Formula & Space group & Functional & Result \\
\hline
Ag2ZnBe3Al2Te8 & P-4 & r2SCAN+rVV10 & D_calc 5.34 g/cm3; energy relative to the most stable decomposition products 34 meV/atom; E_coh per atom 3.36 eV atom⁻¹ \\
Sr3SiO5 & P4/ncc & r2SCAN & D_calc 4.72 g/cm3; energy relative to the most stable decomposition products 6 meV/atom; E_coh per atom 5.91 eV atom⁻¹ \\
Lu3CuGeS7 & P63 & r2SCAN & D_calc 6.17 g/cm3; energy relative to the most stable decomposition products 31 meV/atom; E_coh per atom 5.01 eV atom⁻¹ \\
TiMoTe4 & Pm & r2SCAN+D4 & D_calc 6.77 g/cm3; energy relative to the most stable decomposition products 107 meV/atom; DOS at the Fermi level 0.24 per eV per atom \\
CdZnSeS & R3m & r2SCAN & D_calc 5.00 g/cm3; energy relative to the most stable decomposition products 86 meV/atom; E_coh per atom 2.79 eV atom⁻¹ \\
Sr16CuCr7W8O48 & P-1 & r2SCAN+U & D_calc 6.92 g/cm3; energy relative to the most stable decomposition products 30 meV/atom \\
Be2Ta3N4 & P63/mmc & r2SCAN & D_calc 12.21 g/cm3; energy relative to the most stable decomposition products 237 meV/atom; E_coh per atom 6.66 eV atom⁻¹; DOS at the Fermi level 0.32 per eV per atom \\
Ir6ZnGa2Al3 & Immm & r2SCAN & D_calc 14.72 g/cm3; energy relative to the most stable decomposition products 5 meV/atom; E_coh per atom 5.80 eV atom⁻¹; DOS at the Fermi level 0.11 per eV per atom \\
Ta3CuGe2C & Fd-3m & r2SCAN & D_calc 12.90 g/cm3; energy relative to the most stable decomposition products 112 meV/atom; E_coh per atom 6.46 eV atom⁻¹; DOS at the Fermi level 0.52 per eV per atom \\
Ca3TeO6 & R-3 & r2SCAN & D_calc 4.06 g/cm3; energy relative to the most stable decomposition products -75 meV/atom; E_coh per atom 5.18 eV atom⁻¹ \\
Sr3Nb2O8 & R-3m & r2SCAN & D_calc 4.70 g/cm3; energy relative to the most stable decomposition products 62 meV/atom; E_coh per atom 6.29 eV atom⁻¹ \\
W6TeBr3Cl7 & R32 & r2SCAN+rVV10 & D_calc 6.21 g/cm3; energy relative to the most stable decomposition products 26 meV/atom; E_coh per atom 4.63 eV atom⁻¹ \\